{"compound": "LaYIr2Zn", "space_group": "Pmmm", "system": "1 + 1 superlattice", "method": "r2SCAN", "mean distance from Y to its 15 nearest neighbours [Å]": 3.311}